DFT results

La2Si2O7 (amorphous), reaction Si-O + HCl → Si-Cl + H-O of one molecule with one Si-O bond, for one 1.61 Å Si–O bond chosen for a low-energy transition state, attacked Si bonded to 4 O, leaving O bonded to 1 Si and 2 La at 99° and 109° to that bond by r²SCAN+rVV10 (remark: this method missed its lab check on reaction energies; a learned potential made the glass; other bonds change too; the search is unsure in glasses with a metal; the molecule falls apart with no barrier; the attacked bond doesn't fully break; includes a lasting rearrangement of the glass) -> ΔrG at 25 °C and gas partial pressures of 1 bar each 0.66 eV, ΔrG at 400 °C and gas partial pressures of 1 bar each 1.26 eV, ΔrG at 900 °C and gas partial pressures of 1 bar each 2.04 eV
In2O3 (amorphous), reaction In-O + HBr → In-Br + H-O of one molecule with one In-O bond, one reaction site selected for a low transition state, bond length 2.24 Å, 5 O on the attacked In, 4 In on the leaving O, angles to that bond at O of 97°, 101° and 135° by r²SCAN+rVV10 (remark: this method missed its lab check on reaction energies; a learned potential made the glass; other bonds change too; the search is unsure in glasses with a metal; the molecule falls apart with no barrier) -> ΔrG at 25 °C and gas partial pressures of 1 bar each 1.29 eV, ΔrG at 400 °C and gas partial pressures of 1 bar each 1.91 eV, ΔrG at 900 °C and gas partial pressures of 1 bar each 2.71 eV
amorphous As2Se3, reaction Se-Se + HF → Se-F + H-Se of one molecule with one Se-Se bond, at one 2.37 Å bond picked as typical, with the attacked Se bonded to 1 Se and 1 As, and the leaving Se to 1 Se and 1 As at an angle of 90° to the bond by r²SCAN+rVV10 (remark: this method missed its lab check on reaction energies; a learned potential made the glass) -> ΔrG at 25 °C and gas partial pressures of 1 bar each 1.74 eV, ΔrG at 400 °C and gas partial pressures of 1 bar each 2.26 eV, ΔrG at 900 °C and gas partial pressures of 1 bar each 2.91 eV
hydrogenated amorphous silicon, with 10% H (modelled as H12Si108), reaction Si-Si + CH3OH → Si-OCH3 + H-Si of one molecule with one Si-Si bond, at one 2.47 Å bond picked for a low transition state, with the attacked Si bonded to 4 Si, and the leaving Si to 4 Si at angles of 102°, 104° and 135° to the bond by r²SCAN+rVV10 (remark: this method missed its lab check on reaction energies; a learned potential made the glass; some cells of the glass have a lower form) -> ΔrG at 25 °C and gas partial pressures of 1 bar each 0.28 eV, ΔrG at 400 °C and gas partial pressures of 1 bar each 1.01 eV, ΔrG at 900 °C and gas partial pressures of 1 bar each 1.91 eV